1. Zn4HfSiO8 (I-4, No. 82): DFT-PBEsol formation energy per atom -2.10 eV per atom
2. MgZnGe2O6 (R3): DFT-PBE (remark: doubtful) reciprocal of the direction-averaged inverse hole effective mass 2.529 m0
3. MnFeCo2Ni4 (C2/m, No. 12): MEAM (force field) G_VRH 80.53 GPa, Hill-averaged Young's modulus 212.3 GPa, ν_VRH 0.318, longitudinal wave velocity of the polycrystalline aggregate 5.946 km/s, polycrystalline shear wave velocity 3.070 km/s, Debye temperature (elastic) 456.6 K
4. CoNiAl (P3m1), -1.5% biaxial strain in the (10-10) plane: MACE-MPA-0 (machine-learned potential) strain energy 4.840 meV/atom, mean in-plane stress σ∥ (positive = tensile) -4.403 GPa
5. cubic GaAs, (001) biaxial strain, ε = -2.4%: PBE+D2 me* 0.04 m0 [experiment: unstrained GaAs (zinc blende, F-43m): electron mass = 0.067 m_e (0 K)]
6. ordered Si0.5Ge0.25Sn0.25 (P3m1, No. 156), (0001) biaxial strain, ε = -4.5%: DFT (LDA) density of states N(E) averaged over approximately EF ± 0.2 eV 0.256 states/eV per atom, strain energy 40.83 meV/atom, mean in-plane stress σ∥ (positive = tensile) -6.542 GPa
7. ordered Ga0.8Al0.2P (Imm2, No. 44), (010) biaxial strain, ε = -1.5%: DFT-PBE reciprocal of the direction-averaged inverse hole effective mass 0.240 m0, strain energy 5.332 meV/atom, mean in-plane stress σ∥ (positive = tensile) -2.667 GPa
8. Pb3SnS4 (P4mm, No. 99): HSE06@PBE calculated smallest direct gap 1.088 eV